DFT results

PTeSbSe2, sheet
functional: rev-vdW-DF2
remark: doubtful: the gap is so narrow that the bands may be crossed or inverted
calculated band gap: 0.1 eV

cubic LaAlO$_3$, biaxially strained by +1.6% in the (001) plane, cell otherwise fixed
functional: PBEsol+D3(BJ)
electron band mass: 0.51 m_e

cubic Pd (Fm$\bar{3}$m, no. 225)
functional: LDA
stiffness matrix element C44: 85.22 GPa
ν$_H$: 0.381
aggregate compressional wave velocity V$_P$: 4.946 km/s
transverse wave speed c$_T$ in a polycrystalline solid: 2.171 km/s
θ$_D$^el: 301.6 K
measured: C44 = 71.37 GPa (single crystal, 293 K, ultrasonic), Poisson's ratio = 0.39 (296 K, annealed), longitudinal speed of sound = 4540 m/s, or 4.54 km/s (fcc, 293 K), transverse speed of sound = 1900 m/s (fcc), Debye temperature = 270 K (fcc)

MnNbO4 (Cmmm)
functional: LDA
remark: not the ground state
calculated band gap: 0.0 eV

orthorhombic TaMoSe$_4$ (Pmmn, no. 59), biaxially strained by +3% in the (010) plane, cell otherwise fixed
functional: PBE+D3(BJ)
mean nearest-neighbour distance: 2.572 angstrom
shortest bond length from Mo to its first coordination sphere: 2.567 angstrom
longest Mo bond length in the first coordination shell: 2.568 angstrom

trigonal ScGaN$_2$ (P3m1, no. 156)
functional: GLLB-SC
remark: doubtful
hole effective mass m$_h$* harmonically averaged over directions: 2.462 m_e

hexagonal NbWS$_2$Se$_2$ (P$\bar{6}$m2, no. 187), at 2 GPa
functional: GFN1-xTB (tight binding)
calculated band gap: 0.0 eV

tetragonal GaSn (I$\bar{4}$m2, no. 119)
functional: optB88-vdW
lowest q = 0 optical phonon frequency ν$_{opt}$ (minus sign if imaginary): 34.16 cm⁻¹

tetragonal In$_2$PAs (P$\bar{4}$m2, no. 115)
functional: PBE+D4
G$_H$: 27.96 GPa
E$_{Hill}$: 72.53 GPa
stiffness matrix element C11: 103.6 GPa
stiffness matrix element C12: 28.00 GPa
stiffness matrix element C13: 47.45 GPa
stiffness matrix element C33: 83.04 GPa

Mn6RuPdN2 (P4/mmm)
functional: PBEsol
remark: doubtful
net magnetic moment μ: 1.2 μB per atom

monoclinic Hf$_3$Ti$_2$MoN$_6$ (Pm, no. 6), biaxially strained by -2.4% in the (010) plane, cell otherwise fixed
functional: optB88-vdW
calculated band gap: 0.0 eV

trigonal VW$_2$CN$_2$ (P3m1, no. 156)
functional: PBEsol
volume: 10 Å^3/atom

monoclinic Cr$_2$F$_5$ (C2/c, no. 15), uniaxial [010] strain of -2.25%
functional: LDA+U
net magnetic moment μ: 1.0 μB per atom

trigonal MgZnSe$_2$ (P3m1, no. 156), (0001) biaxial strain, ε = +0.8%
functional: PET-OMAD-S+D3(BJ) (machine-learned potential)
lowest q = 0 optical phonon frequency ν$_{opt}$ (minus sign if imaginary): 43.09 cm⁻¹

monoclinic Pt$_3$NiGeSi$_3$ (Pm, no. 6), at 12 GPa
functional: WC
electronic density of states near the Fermi level (within about 0.2 eV): 0.250 states/eV per atom

monoclinic GeSiO$_4$ (Cc, no. 9)
functional: MACE-MPA-0 (machine-learned potential)
volume: 17 Å^3/atom